We ran PBEsol on the band of the Si-O stretch of OH bonded to Si and Ta (mixed with the Si-O stretch of OH bonded to Si; one mode per cell) at the reacting site before the step Ta-O-H* + HfCl4 → Ta-O-HfCl3* + HCl (earlier: TaCl5 binds at O-H and loses Cl as HCl, then H2O replaces the grafted group's Cl with OH, releasing HCl (four times)) on α-cristobalite SiO2(101) surface with 4.9 single silanol groups per nm² (1.6 nm² cell) (remark: such values missed their lab check in r2SCAN+rVV10) and found that its harmonic wavenumber is 879 cm-1.